r²SCAN gives a neutral Nb vacancy defect (Vac_Nb) in Nb-Mn compound Nb8Mn [I4/mmm, #139] (8i, frac. coords. 0.33 0 0, μ_Nb at the Nb-rich limit) (remark: ends as Mn on Nb's site beside a vacancy of Mn) a change in net magnetic moment of -3.2 μB.

r²SCAN predicts that a neutral La vacancy in LaScSi [I4/mmm] (La-rich) (remark: ends as Sc on La's site beside a vacancy of Sc) has a change in net magnetic moment of -3.2 μB.

r²SCAN predicts that a neutral Ni vacancy defect (Vac_Ni) in Co-Ni-Ir-Al compound Co2NiIrAl4 [R-3m, #166] (nickel-rich environment) (remark: ends as Co on Ni's site beside a vacancy of Co) has a change in net magnetic moment of 1.8 μB.

r²SCAN gives a neutral Ti vacancy defect (Vac_Ti) in Ti-Pd compound Ti3Pd5 [P4/mmm, #123] (Wyckoff site 2h, x = 0.5, y = 0.5, z = 0.36, titanium-rich growth) (remark: ends as Pd on Ti's site beside a vacancy of Pd) a change in net magnetic moment of 0.0 μB.